{"formula": "InGaSSe", "sg": "C2/m, #12", "case": "germanium at the gallium position (Ge_Ga), site fraction 1/6", "xc": "PET-OMat-S (machine-learned potential)", "remark": "doubtful: it includes the strain energy of another functional's geometry", "substitutional energy [eV]": 1.21}
{"formula": "Zr10Si7", "sg": "P-31m, #162", "case": "arsenic at the silicon position (As_Si) (6-fold site), site fraction 1/21", "xc": "DFT (r2SCAN)", "substitutional energy [eV]": -1.44}
{"formula": "HfTiTa2Ge2", "sg": "I4mm", "case": "Sc substituting for Ta, 1 in 10", "xc": "DFT (PBEsol)", "substitutional energy [eV]": 0.26}
{"formula": "stannite Cu2CdSnSe4", "sg": "I-42m", "case": "Mn substituting for Sn, 1 in 4", "xc": "PET-OMat-S (machine-learned potential)", "substitutional energy [eV]": 0.28}
{"formula": "CuZrP2", "sg": "P4/nmm, #129", "case": "cobalt at the copper position (Co_Cu), site fraction 1/8", "xc": "hybrid DFT (HSE06)", "substitutional energy [eV]": 0.02}
{"formula": "CdZn3STe3", "sg": "Pm, #6", "case": "iodine at the tellurium position (I_Te) (site 3 of 6), site fraction 1/12", "xc": "DFT (LDA)", "substitutional energy [eV]": 0.63}
{"formula": "hcp Ag", "sg": "P63/mmc, #194", "case": "substitutional zirconium dopant (Zr_Ag), site fraction 1/36", "xc": "DFT (r2SCAN)", "remark": "doubtful", "substitutional energy [eV]": 0.47}
{"formula": "D019 PuGa3", "case": "lead at the gallium position (Pb_Ga), site fraction 1/18", "xc": "hybrid DFT (HSE06)", "remark": "not the ground state; doubtful: it includes the strain energy of another functional's geometry", "substitutional energy [eV]": 0.55}
{"formula": "Ti2C", "sg": "I41/amd, #141", "case": "zinc at the titanium position (Zn_Ti), site fraction 1/16", "xc": "PET-OMat-S (machine-learned potential)", "substitutional energy [eV]": 2.17}
{"formula": "Ti8C5", "sg": "R-3m, #166", "case": "gallium at the titanium position (Ga_Ti) (3-fold site), site fraction 1/16", "xc": "DFT (PBEsol)", "substitutional energy [eV]": 1.73}
{"formula": "Ge2Bi2Te5", "sg": "R3m, #160", "case": "aluminum at the germanium position (Al_Ge) (site 2 of 2), site fraction 1/8", "xc": "hybrid DFT (HSE06)", "remark": "doubtful: it includes the strain energy of another functional's geometry", "substitutional energy [eV]": -0.20}
{"formula": "wurtzite-stannite MgCu2SiSe4", "case": "germanium at the silicon position (Ge_Si), site fraction 1/4", "xc": "vdW-DF3-opt1", "substitutional energy [eV]": 0.47}
{"formula": "WCo3Ni4", "sg": "I4/mmm, #139", "case": "palladium at the cobalt position (Pd_Co) (next to 4 Co and 8 Ni), site fraction 1/12", "xc": "MACE-MPA-0 (machine-learned potential)", "substitutional energy [eV]": 0.02}
{"formula": "Hf2RuRh", "sg": "Fm-3m, #225", "case": "palladium at the rhodium position (Pd_Rh), site fraction 1/8", "xc": "SevenNet-l3i5 (machine-learned potential)", "substitutional energy [eV]": 0.70}
{"formula": "VCr4Al", "sg": "F-43m, #216", "case": "manganese at the chromium position (Mn_Cr), site fraction 1/16", "xc": "hybrid DFT (HSE06)", "substitutional energy [eV]": 0.55}
{"formula": "Ta2TiC3", "sg": "P-3m1, #164", "case": "silicon at the carbon position (Si_C) (site 4 of 4), site fraction 1/24", "xc": "DFT (PBEsol)", "substitutional energy [eV]": 3.84}
{"formula": "delta-LiAlO2", "case": "cadmium at the aluminum position (Cd_Al), site fraction 1/10", "xc": "DFT (r2SCAN)", "substitutional energy [eV]": 8.37}
{"formula": "In2Al2As3Sb", "sg": "P3m1, #156", "case": "tellurium at the antimony position (Te_Sb), site fraction 1/4", "xc": "DFT (PBEsol)", "remark": "doubtful", "substitutional energy [eV]": 0.11}
{"formula": "Hf7C3", "sg": "R-3m, #166", "case": "zirconium at the hafnium position (Zr_Hf) (site 4 of 4), site fraction 1/28", "xc": "MS0", "remark": "doubtful: it includes the strain energy of another functional's geometry", "substitutional energy [eV]": 0.02}
{"formula": "Fe3Al", "sg": "Fm-3m", "case": "Sc substituting for Al, 1 in 8", "xc": "r²SCAN+rVV10", "substitutional energy [eV]": 0.89}
{"formula": "MgHf2Ni9", "sg": "P4/mmm, #123", "case": "zirconium at the hafnium position (Zr_Hf), site fraction 1/8", "xc": "SCAN+rVV10", "remark": "doubtful: it includes the strain energy of another functional's geometry", "substitutional energy [eV]": 0.37}
{"formula": "TiNbCo4Al2", "sg": "P-4m2, #115", "case": "zirconium at the niobium position (Zr_Nb), site fraction 1/4", "xc": "r²SCAN+rVV10", "substitutional energy [eV]": -0.30}
{"formula": "Zn2SeTe", "sg": "P3m1, #156", "case": "antimony at the tellurium position (Sb_Te) (site 3 of 4), site fraction 1/12", "xc": "BEEF-vdW", "remark": "doubtful: it includes the strain energy of another functional's geometry", "substitutional energy [eV]": 1.38}
{"formula": "TaMn4Rh", "sg": "F-43m, #216", "case": "titanium at the manganese position (Ti_Mn), site fraction 1/16", "xc": "TM", "remark": "doubtful: it includes the strain energy of another functional's geometry", "substitutional energy [eV]": 0.15}
{"formula": "Sc5As4Se", "sg": "C2/m, #12", "case": "bismuth at the arsenic position (Bi_As) (site 2 of 2), site fraction 1/12", "xc": "DFT (PBEsol)", "substitutional energy [eV]": 1.87}
{"formula": "InGa3P3As", "sg": "Amm2, #38", "case": "tin at the gallium position (Sn_Ga) (next to 1 As and 3 P), site fraction 1/12", "xc": "PBEsol+D3(BJ)", "remark": "doubtful: it includes the strain energy of another functional's geometry", "substitutional energy [eV]": 1.37}
{"formula": "LaCuS2", "sg": "P21/c", "case": "As substituting for S (3-fold site), 1 in 16", "xc": "DFT (PBEsol)", "remark": "doubtful", "substitutional energy [eV]": 2.02}
{"formula": "ScTi2Co3", "sg": "P4/mmm, #123", "case": "iridium at the cobalt position (Ir_Co) (13-fold site), site fraction 1/12", "xc": "DFT (r2SCAN)", "substitutional energy [eV]": -1.40}
{"formula": "Ta3TiVC5", "sg": "R3m, #160", "case": "zirconium at the tantalum position (Zr_Ta) (site 3 of 3), site fraction 1/12", "xc": "BLYP", "remark": "doubtful: it includes the strain energy of another functional's geometry", "substitutional energy [eV]": -0.60}
{"formula": "4H-NbSe2", "case": "tungsten at the niobium position (W_Nb) (site 3 of 3), site fraction 1/12", "xc": "PET-MAD-S 1.6 (machine-learned potential)", "remark": "doubtful: it includes the strain energy of another functional's geometry", "substitutional energy [eV]": 1.14}
{"formula": "Zr2PtAu3", "sg": "P4mm", "case": "Hf substituting for Zr (next to 6 Au and 4 Pt), 1 in 8", "xc": "DFT (PBEsol)", "substitutional energy [eV]": -0.01}
{"formula": "zircon-type ZrSiO4", "case": "zinc at the zirconium position (Zn_Zr), site fraction 1/6", "xc": "DFT (PBEsol)", "substitutional energy [eV]": 11.54}